Computed values

crystal & method & log₁₀(k$_{1}$/s⁻¹), forward step, per site with θ = 1 for each adsorbed reactant, T = 200 °C & log₁₀(k$_{1}$/s⁻¹), forward step, per site with θ = 1 for each adsorbed reactant, T = 300 °C & log₁₀(k$_{1}$/s⁻¹), forward step, per site with θ = 1 for each adsorbed reactant, T = 400 °C & 300 °C reverse rate constant per site at unit coverages, log10(k/s⁻¹) \\
\hline
surface reaction CHC(CF$_{3}$)O* + O* ⟶ CC(CF$_{3}$)O* + OH* on the Rh(100) slab & harmonic transition-state theory on RPBE//rev-vdW-DF2 & 4.5 & 5.9 & 6.9 & 5.3 \\